Simulation summary

formula & space group & method & fractional contribution of intermode tunnelling to κ$_{ph}$ at T = 300 K from the phonon Boltzmann equation in r2SCAN [%] & κ$_{L}$,max/κ$_{L}$,min (r2SCAN+vdW, 300 K) & lowest directional κ$_{L}$ at 300 K (r2SCAN+vdW) [W m⁻¹ K⁻¹] & average frequency-normalised phonon broadening at 300 K from r2SCAN including dispersion interactions [%] & isotropic average of the lattice thermal conductivity tensor at 300 K (Boltzmann transport, r2SCAN meta-GGA) [W m⁻¹ K⁻¹] \\
\hline
Cu2 Ge1 Mg1 Te4 & I$\bar{4}$2m, no. 121 & Boltzmann equation in r²SCAN+rVV10 & 1.23 & 1.28 & 5.22 & 1.3 & 6.19 \\